DD-PBE0 on HSE06 geometries predicts that F on C's site next to vanadium (V, which isn't a vacancy) on Si's site in 4H-SiC in P63mc (4H polytype, charge +1, spin 3/2, on the hexagonal site of C and the quasi-cubic site of Si, about C1 symmetry, nucleus: C with 3 Si at 1.85 to 1.86 Å and 1 V at 2.03 Å, 2.03 Å from the atom with the most spin) (remark: this charge is never the stable one; a state with opposed spins is lower; the ground state is unsure) has an isotropic HFCC for ¹³C of -10.3 MHz, an axial component b of the carbon-13 hyperfine tensor (A∥ = a + 2b) of 0.25 MHz and a net unpaired spin inside the atomic Voronoi polyhedron of -0.007 electrons.
HSE06 predicts that an In substitutional in diamond (C) (charge 0, spin 1/2, about C3v symmetry, nucleus: C with 3 C at 1.49 to 1.51 Å and 1 In at 1.89 Å, 3.11 Å from the atom with the most spin, mean of 3 alike) has an isotropic HFCC for ¹³C of 2.53 MHz, an axial component b of the carbon-13 hyperfine tensor (A∥ = a + 2b) of 5.44 MHz, a net unpaired spin inside the atomic Voronoi polyhedron of 0.040 electrons, a site-projected net spin of s character (PAW sphere) of 0.001 electrons and an integrated p spin density inside the atomic PAW sphere of 0.027 electrons.